At the PBEsol level, Mo4FeS8 in P3m1 shows a volume of 17 Å^3/atom.
At the r²SCAN level, post-titanite CaGe2O5 shows an enthalpy of formation of -2.3 eV/atom.
According to r²SCAN, GaCoCr2 in Immm has a largest site-resolved magnetic moment of 2.56 μ_B, a magnetic polarization J of 0.00 T and a magnitude of the spin polarisation of the Fermi-level density of states of 0.00 %. When GaCoCr2 (phase not stated) is measured, the saturation magnetisation is 0.0528 T (possibly incomplete atomic order).
According to r2SCAN+rVV10, MoSi2O7 in P6_3/mmc has a density ρ of 2.85 g/cm3, a decomposition energy ΔE_d (compound minus competing phases) of 248 meV atom⁻¹ and a cohesion energy of 5.98 eV/atom.
At the r²SCAN level, fluorite-type Sn2Pt shows an enthalpy of formation of -0.4 eV/atom.
At the r2SCAN+rVV10 level, NbP2Se7 in Cccm (nonmagnetic calculation) shows a density ρ of 4.75 g/cm3 and a cohesion energy of 3.61 eV/atom.
At the r2SCAN+rVV10 level, CrPoAt in P2_1/m shows a bulk modulus B of 24 GPa.
At the r2SCAN+U level, Ni2Gd2O5 in P2_1/m shows a volume of 12 Å^3/atom.